Calculated properties

| Compound | Symmetry | Case | Method | Remark | Result |
|---|---|---|---|---|---|
| O-transfer step from adsorbed OCHCH2CO to the Ir(100) surface, OCHCH2CO* → CHCH2CO* + O* | - | - | harmonic transition-state theory on rev-vdW-DF2 | this method missed its lab check on barriers | log10(k_1/s⁻¹), forward step, T = 200 °C 6.6; log10(k_1/s⁻¹), forward step, T = 300 °C 7.7; log10(k_1/s⁻¹), forward step, T = 400 °C 8.5; log10 of the reverse rate constant in s⁻¹ at 300 °C, per site at unit coverages 5.0 |
| gaseous Ir(acac)2 | - | name: bis(acetylacetonato)iridium | G0W0@ωB97X-D3(BJ)//ωB97X-D3(BJ) | not checked against measurements | binding energy of occupied level 13, counted from the highest, with levels of like energy grouped 12.9 eV; binding energy of occupied level 14, counted from the highest, with levels of like energy grouped 13.1 eV; binding energy of occupied level 15, counted from the highest, with levels of like energy grouped 13.3 eV; binding energy of occupied level 16, counted from the highest, with levels of like energy grouped 13.6 eV; binding energy of occupied level 17, counted from the highest, with levels of like energy grouped 13.8 eV; binding energy of occupied level 18, counted from the highest, with levels of like energy grouped 14.3 eV |
| gaseous SbCl2(NEtMe) | - | name: dichloro(ethylmethylamido)antimony | ωB97X-D3(BJ) | - | minimum Sb–Cl distance between central atom and ligand 2.334 Å; maximum centre-to-ligand Sb–Cl distance 2.357 Å; internuclear separation R(Sb–N) 1.975 Å; angle subtended at Sb by two Cl atoms 94 °; smallest chlorine–antimony–nitrogen angle 96 °; θ_max(Cl–Sb–N) 99 ° |
| reaction H2* → 2 H* on Si-terminated PtSi(011) (axes b < a < c) precovered with 11.4 F per nm² | - | cell cross-section 1.58 nm^2 | r²SCAN+rVV10//rev-vdW-DF2 | the same calculation in rev-vdW-DF2 missed its lab check on clean surfaces' barriers; the surface itself rearranges; the layer rearranges into a lower form than its reference; an adsorbed state may be short-lived; the layer has a lower arrangement that the search missed; counts from the reactant's rearranged layer; the search may have missed a lower arrangement of the layer; may include a further rebuilding of the surface; the layer is metastable | energy barrier for the surface reaction from the adsorbed initial state 1.30 eV |
| β-Si3N4 | - | hafnium–oxygen complex (Hf_Si–O_i), charge 0, atom: N with 1 O at 1.49 Å, 2 Si at 1.76 Å and 1 Hf at 2.15 Å, 1.5 Å from the defect | PBEsol ΔSCF on r²SCAN geometries | such values missed their lab check | N 1s binding energy shift with respect to the corresponding site in the pristine bulk 1.93 eV; N 1s BE shift referenced to the mean over N sites in the pristine host 2.03 eV |
| α-cristobalite SiO2(101) slab with single (Q3) silanols at a coverage of 4.9 nm⁻² | - | O atom (in C5H7CuO2; bonded to C and Cu; one of 2 alike) of the adsorbed product of the step O-H* + Cu(acac)2 → O-Cu(acac)* + Hacac, adsorbate coverage of 0.61 per nm² | r²SCAN ΔSCF on r²SCAN+rVV10 geometries | its lab check passed, but had no case like this; the product may have lower forms | BE(O 1s) relative to E_vac of the surface prior to adsorption (single-line experimental calibration) 537.93 eV; E_B(O 1s) − E_B(substrate O 1s) -0.04 eV; ΔBE_initial(O 1s) vs. substrate peak 0.81 eV; final-state term of ΔE_B(O 1s) relative to the substrate peak -0.85 eV |
| HfO2 | Pca2_1 | titanium–zirconium complex (Ti_Hf–Zr_Hf), charge +1, spin 1/2, about C1 symmetry, nucleus: O with 1 Ti at 1.88 Å, 1 Hf at 2.22 Å and 1 Zr at 2.51 Å, 2.3 Å from the atom with the most spin | r²SCAN on HSE06 geometries | a lower, rearranged state exists; the electron may be partly the host's own | ¹⁷O nuclear quadrupole coupling e²Qq/h -4.95 MHz; ∫(ρ↑ − ρ↓) dV over the atom's Voronoi cell 0.341 electrons |
| wurtzite ZnO | P63mc | Pd on Zn's site, in its lowest form at each charge | HSE06 | not checked against measurements | ΔE_f (q = 0) at a hydrostatic volume change ΔV/V_0 = -1.5% 73 meV; ΔE_f (q = 0) at a hydrostatic volume change ΔV/V_0 = +1.5% -72 meV; formation enthalpy change of the defect in charge state 0 with -2% equibiaxial strain in the (001) plane 165 meV; formation enthalpy change of the defect in charge state 0 with +2% equibiaxial strain in the (001) plane -181 meV; formation energy at -1% strain under [100] uniaxial stress relative to the unstrained crystal, charge state 0, energetically most favourable orientation 6 meV; formation energy at +1% strain under [100] uniaxial stress relative to the unstrained crystal, charge state 0, energetically most favourable orientation -56 meV |
| Rh(CH2CHCH2)(CO)2 adsorbed on Rh(111) precovered with 9.9 H per nm² | - | 1.01 nm² cell | r²SCAN+rVV10//rev-vdW-DF2 | the same calculation in rev-vdW-DF2 missed its lab check on clean surfaces; the slab's lower magnetic state isn't used | adsorbate binding energy (negative = attractive) -3.52 eV; ΔE_ads relative to the clean surface (positive = weaker adsorption) 0.26 eV |
| amorphous In-Ga-Zn-O (In:Ga:Zn = 3:1:1) | - | O atom (bonded to 3 In; 2.90 Å from the defect) (the lower in coupling of 2 such) at interstitial H (charge -1; as H on metal; nearest metals In at 1.8 Å, In at 2.2 Å, In at 2.8 Å, Ga at 3.6 Å and In at 3.6 Å) | LAK on r²SCAN geometries | such values missed their lab check; a learned potential made the glass; the structure isn't a minimum in HSE06; usually not the lowest form at this charge; includes a lasting rearrangement of the glass | ¹⁷O NMR quadrupolar coupling parameter C_Q 3.94 MHz |
| wurtzite GaN | P6_3mc | arsenic–iron complex (As_N–Fe_Ga), charge 0, spin 5/2, about C3v symmetry, nucleus: Ga with 3 N at 1.93 to 1.94 Å and 1 As at 2.27 Å, 3.8 Å from the atom with the most spin, mean of 3 alike | DD-PBE0 on HSE06 geometries | the isotropic part lacks core polarization | ⁶⁹Ga isotropic hyperfine coupling 7.00 MHz; dipolar hyperfine coupling T(⁶⁹Ga) (A∥ = A_iso + 2T) 1.52 MHz |
| ordered Hf0.5Zr0.5O2 | Pc | nitrogen–tungsten complex (N_O–W_Hf), polar orthorhombic phase, Hf and Zr in alternate (001) planes, charge -1, spin 1, on the O site with 2 Hf and 2 Zr at a mean 2.19 Å, about C1 symmetry, nucleus: Hf with 7 O at 2.05 to 2.27 Å, 3.53 Å from the atom with the most spin | r²SCAN on HSE06 geometries | - | ∫(ρ↑ − ρ↓) dV over the atom's Voronoi cell 0.004 electrons |
| WSi2 | I4/mmm | F bound to the Si vacancy, F adjacent to 1 W and 4 Si, including the cost of creating the Si vacancy, relative to gas-phase F2 and pure silicon | r²SCAN+rVV10 on rescaled r²SCAN geometries | not checked against measurements; vacancy energies converge slowly with the cell's size in this crystal | heat of solution without zero-point correction 0.51 eV; E_sol incl. r2SCAN ZPE 0.52 eV |
| SiH3N(CH3)2_ad → N(CH3)2_ad + SiH3_ad on F-precovered TaSi2(10-12) (Si-term., 15.7 F_ad/nm²) | - | cell cross-section 1.53 nm^2 | optB88-vdW//rev-vdW-DF2 | the same calculation in rev-vdW-DF2 missed its lab check on clean surfaces' barriers; the surface itself rearranges; the layer rearranges into a lower form than its reference; it may split as it lands; the layer has a lower arrangement that the search missed; the barrier may be too high, as the path starts above the reactants' lowest state; counts from the reactant's rearranged layer; the top may be too high, as its layer is in a higher form than the reactant's; the search may have missed a lower arrangement of the layer; may include a further rebuilding of the surface; only an estimate, as no saddle converged | energy barrier for the surface reaction from the adsorbed initial state 2.05 eV |
| Ge-Ge bond oxidation by HO2⁻ in water (Ge cluster model Ge(OH)F2-GeH3) | - | microsolvated by 3 additional H2O, c(etchant) = 1 mol/L, oxidation in multiple steps | B3LYP-D4/C-PCM | this method missed its lab check; B3LYP-D4 and ωB97M-V disagree, so the saddle may be misplaced; ωB97M-V's barriers for Ge and SiGe are far above those from measured etch rates | Gibbs free energy rise ΔG (25 °C, between the two barrier-defining points of ωB97M-V) 44.3 kJ mol⁻¹ |
| Si(111) with each topmost Si atom capped by a single OH group | - | band of the Si-O stretch of OH bonded to Si (4 modes per cell) at the reacting site after the step O-H* + MoO2Cl2 → O-MoO2Cl* + HCl, supercell cross-section 1.2 nm² | rev-vdW-DF2 | not checked against measurements; an idealized termination; the product may have lower forms | IR intensity per cell with the field normal to the surface 47 km/mol |